DFT results

## wurtzite GaN, tin–phosphorus defect pair (Sn_Ga–P_N)
r²SCAN results
lowest energy found at a separation of 3.23 Å relative to the nearest-neighbor pair (charge state +1): -0.35 eV
lowest energy found at a separation of 3.73 Å relative to the nearest-neighbor pair (charge state +1): -0.22 eV
lowest energy found at a separation of 3.74 Å relative to the nearest-neighbor pair (charge state +1): -0.19 eV
lowest energy found at a separation of 4.54 Å relative to the nearest-neighbor pair (charge state +1): -0.09 eV

## monoclinic HfO2 (space group P21/c), Nb on Hf's site next to Zr on Hf's site
r²SCAN results
lowest energy found at a separation of 4.54 Å relative to the nearest-neighbor pair (charge state +1): 0.01 eV

## Si-I, gallium–bismuth defect pair (Ga_Si–Bi_Si)
r²SCAN results
lowest energy found at a separation of 3.85 Å relative to the nearest-neighbor pair (charge state 0): 0.34 eV
lowest energy found at a separation of 4.52 Å relative to the nearest-neighbor pair (charge state 0): 0.35 eV
lowest energy found at a separation of 5.45 Å relative to the nearest-neighbor pair (charge state 0): 0.41 eV